Task: estimate the r2SCAN+rVV10 result for a surface As atom (bonded to 2 Ga and In, and to Hf of the adsorbate; 0.5 Å below the adsorbate-free surface's top heavy atom) beside intact adsorbed HfCl4 on In0.5Ga0.5As(110) (clean surface) (areal coverage of 0.69 per square nanometer) (remark: the alloy is an ordered stand-in).
Answer: minimum bond distance r_min(As–Ga) 2.47 Å, longest As-Ga bond distance 2.51 Å, arsenic–indium bond length 2.64 Å and substrate–adsorbate bond distance d(As–Hf) 2.67 Å

Task: estimate the r2SCAN+rVV10 result for a surface As atom (bonded to 3 Ga, and to F of the adsorbate; 0.4 Å below the adsorbate-free surface's top heavy atom) beside reacted F2 (split into F (on As) and F (on Ga)) on GaAs(110) (clean surface) (areal coverage of 0.74 per square nanometer) (remark: other products may be lower).
Answer: minimum bond distance r_min(As–Ga) 2.45 Å, longest As-Ga bond distance 2.56 Å and substrate–adsorbate bond distance d(As–F) 1.77 Å